Simulation summary

| Crystal | Symmetry | Method | Remark | Maximum zone-center phonon frequency (no LO-TO splitting) [cm^-1] |
|---|---|---|---|---|
| Ca2Ag8BiSb | P-4m2 | DFT-PBEsol | without LO-TO splitting | 222 |
| BaSrCo2Rh4In8 | P2/m | PET-OMat-S (machine-learned potential) | without LO-TO splitting | 194 |
| In3Ga5N7Sb | Pm | PET-OMat-S (machine-learned potential) | without LO-TO splitting | 726 |
| Y2Al3 | Cmcm | PET-OMat-S (machine-learned potential) | without LO-TO splitting | 363 |